transition-state theory on r2SCAN+rVV10 predicts that the reaction NH2* + MeSH → SMe* + NH3 (MeSH = methanethiol) on amorphous Si3N4 with 4.3×10¹⁴ cm⁻² NH2 and 4.3×10¹⁴ cm⁻² NH (1.16 nm² cell, gas at 10 Pa) (remark: not checked against measurements; its edge-sharing tetrahedra may be unusually reactive; one patch of a glass that a learned potential made; the slab has a lower form) has an E_a,des of the gaseous product at 250 °C (Arrhenius) of 0.45 eV, a log₁₀ of the Arrhenius prefactor for desorption of the gaseous reaction product, in s⁻¹, at 250 °C of 14.7 and a base-10 logarithm of the product desorption rate constant in s⁻¹ at 250 °C of 10.3. transition-state theory on rev-vdW-DF2//r2SCAN+rVV10 predicts that the reaction O-H* + B2H6 → O-BH2* + BH3* + H2 (with further changes of bonds) on methylated amorphous SiO2 (a model of SiOCH), with 2.8 Si-CH3 and 1.4 OH per nm² (1.45 nm² cell, gas at 10 Pa) (remark: not checked against measurements; one patch of a glass that a learned potential made; other bonds change too; the slab may have a lower form) has an E_a,des of the gaseous product at 250 °C (Arrhenius) of 0.16 eV and a base-10 logarithm of the product desorption rate constant in s⁻¹ at 250 °C of 11.3. transition-state theory on HSE06-D3(BJ)//r2SCAN+rVV10 predicts that the reaction O-H* + MoCl5 → O-MoCl4* + HCl at a full inhibitor layer of butylphosphonic acid (bound by BuPO3H2 + OH* → PC4H10O3* + H2O; 3.3 per nm²), less one molecule per cell, on amorphous HfO2 with 6.7 OH/nm² (1.19 nm² cell, gas at 10 Pa) (remark: not checked against measurements; a product has no bond to the surface, and might desorb; one patch of a glass that a learned potential made; the separated products may be too high; with estimated vibrations) has an E_a,des of the gaseous product at 400 °C (Arrhenius) of 0.64 eV and a base-10 logarithm of the product desorption rate constant in s⁻¹ at 400 °C of 12.0. transition-state theory on ωB97M-V//r2SCAN+rVV10 predicts that the reaction OH* + BuSH → SBu* + H2O (BuSH = butanethiol) on amorphous Ta2O5 with 4.7 OH/nm² (1.27 nm² cell, gas at 10 Pa) (remark: not checked against measurements; one patch of a glass that a learned potential made; the slab has a lower form) has an E_a,des of the gaseous product at 250 °C (Arrhenius) of 0.66 eV and a base-10 logarithm of the product desorption rate constant in s⁻¹ at 250 °C of 9.6. transition-state theory on optB88-vdW//r2SCAN+rVV10 gives the reaction O-H* + AlMe3 → O-AlMe2* + CH4 (AlMe3 = trimethylaluminium) on amorphous Al2O3 with 7.2 OH/nm² (1.11 nm² cell, gas at 10 Pa) (remark: not checked against measurements; one patch of a glass that a learned potential made; the slab has a lower form) an E_a,des of the gaseous product at 250 °C (Arrhenius) of 0.16 eV and a base-10 logarithm of the product desorption rate constant in s⁻¹ at 250 °C of 11.6.